Computed values

r2SCAN gives RuNi3Si4 (Pm, monoclinic) (-0.5% equibiaxial strain in (001)) a D(E) averaged from about 0.2 eV below to about 0.2 eV above E_F of 0.207 states/eV per atom. PBEsol gives ScFeGe (P-62m) (+1% biaxial strain in the (10-10) plane) a magnetic moment per atom of 0.60 μ_B/atom.